Calculated properties

## MoSi2-type FeAl2 (110) surface [I4/mmm, no. 139], thickness t = 8.4 Å
DFT (LDA) results
remark: doubtful: it includes the strain energy of another functional's geometry
surface energy σ: 2.2 J/m^2

## rock-salt HfN (110) surface [Fm-3m, no. 225], thickness t = 8.0 Å
SevenNet-0 (machine-learned potential) results
surface energy σ: 2.1 J/m^2